Calculated properties

zinc-blende GaP, point defect O<sub>P</sub>, charge 0, spin 1/2, about C3v symmetry, nucleus: P with 4 Ga at 2.36 to 2.38 Å, 8.03 Å from the atom with the most spin, mean of 6 alike | DD-PBE0 on HSE06 geometries | atomic spin population (Voronoi partitioning) 0.003 electrons
first transition state in the aqueous cleavage of the Si-O bond of Si(OSiH3)F2-OSiH3 (a cluster model of SiO2) by H2O2 (keeping its O-O bond), 3 further explicit waters, etchant at 1 mol/L, associative path; at this point: Si-O forms and H transfer | B3LYP-D4/C-PCM | r(Si–O_leaving) 1.625 angstrom | abs(ν<sub>imag</sub>) 418 cm-1 | forming Si–O bond distance 1.945 angstrom | entering group–reaction centre–leaving group angle 90 degrees
removal of NCO from gaseous BCl<sub>2</sub>(NCO) to leave BCl<sub>2</sub> | CCSD(T)//ωB97X-D3(BJ) (remark: not checked against measurements) | BDE(0 K) 5.67 eV
gas-phase reaction ZnMe(OEt) → Zn(OEt) + Me | a collision-limit estimate on ωB97M-V//PBE0-D3(BJ) (remark: not checked against measurements) | upper-bound log10 k(p→∞) at 200 °C, with k in s⁻¹ -17.6 | upper-bound log10 k(p→∞) at 300 °C, with k in s⁻¹ -11.4 | upper-bound log10 k(p→∞) at 400 °C, with k in s⁻¹ -7.1